Calculated properties

At the r²SCAN level, a Ru_Ta center in Ta₂N (P3̄1m, no. 162) (chemical potentials bounded by the elemental phases or spontaneous vacancy formation, competing compounds not considered) (remark: not checked against measurements) shows a heat of solution of bulk ruthenium at the Ta-rich limit of 2.25 eV and a heat of solution of bulk ruthenium at the N-rich limit of 0.70 eV.
According to r²SCAN, C trapped at a vacancy of Al in TiAl3 (I4/mmm) (the lowest of the inequivalent Al sites, C next to 2 Ti and 3 Al, including the vacancy's formation, C taken from CH4 with release of H2, removed Al referred to the pure element) (remark: not checked against measurements) has a solution energy without ZPE correction of 3.71 eV and a zero-point-corrected energy of solution ΔE_sol of 3.15 eV.